At the PBE level, tetragonal SrPbTi2O6 in P4/mmm, no. 123 (-1.2% biaxial strain parallel to (001)) (remark: doubtful) shows a conduction-band effective mass of 0.64 m_e.

At the r2SCAN level, spinel MnGa2O4 shows a conduction-band effective mass of 0.28 m_e.

At the RPBE level, KYHf2O6 in Amm2 (on the lattice of KLaHf2O6) shows a conduction-band effective mass of 1.22 m_e.

According to r2SCAN, monoclinic YLuTa2O8 in P2, no. 3 (-1.2% biaxial strain parallel to (010)) has a conduction-band effective mass of 1.81 m_e.